DFT results

Cs2SrCd2S4 (C2/m), on the lattice of Cs2SrZn2S4 by DFT-HSE06 → theoretical smallest valence-to-conduction band gap at the same k-point 3.057 eV
CsSrP (R-3m) by DFT-HSE06 → theoretical smallest valence-to-conduction band gap at the same k-point 0.978 eV
InAl3N4 (Amm2) by DFT-PBEsol → theoretical smallest valence-to-conduction band gap at the same k-point 1.901 eV
YSeF (P6_3/mmc) by DFT-HSE06 → theoretical smallest valence-to-conduction band gap at the same k-point 2.727 eV
zinc-blende BeSe (F-43m), (001) in-plane biaxial strain of +1.5% by DFT-HSE06 → theoretical smallest valence-to-conduction band gap at the same k-point 5.135 eV [experimental value: unstrained BeSe (zincblende, F-43m): smallest direct gap = 5.5 eV (direct gap at zone centre)]
calcium tin sulfide CaSn2S3 (I4/mmm) by DFT-HSE06 → theoretical smallest valence-to-conduction band gap at the same k-point 0.605 eV
calcium aluminum telluride CaAl2Te4 (I422) by rev-vdW-DF2 → theoretical smallest valence-to-conduction band gap at the same k-point 1.438 eV
lutetium copper oxide LuCuO2 (R-3m) by r²SCAN+D3(BJ)-ATM → theoretical smallest valence-to-conduction band gap at the same k-point 2.975 eV
Bi2MoO6 (I-42m) by vdW-DF-cx → theoretical smallest valence-to-conduction band gap at the same k-point 2.888 eV
cadmium hafnium tin oxide Cd2HfSnO6 (R3) by DFT-HSE06 → theoretical smallest valence-to-conduction band gap at the same k-point 3.602 eV
ZnGa4P4S (R3m), (11-20) in-plane biaxial strain of +0.5% by DFT-HSE06 → theoretical smallest valence-to-conduction band gap at the same k-point 2.403 eV
Na2CdZn3AlGaO8 (P1) by DFT-HSE06 → theoretical smallest valence-to-conduction band gap at the same k-point 3.499 eV